First-principles data

[rev-vdW-DF2] orthorhombic germanium(II) sulfide [Pnma, no. 62], nanosheet, 1-layer: mean distance to the nearest neighbour = 2.413 Å, height between the outermost atoms = 2.587 Å, lattice constant a = 3.632 Å, lattice constant b = 4.415 Å
[rev-vdW-DF2] FeCl2 [R-3m], sheet, 4 layers: net magnetic moment = 1.33 μB/atom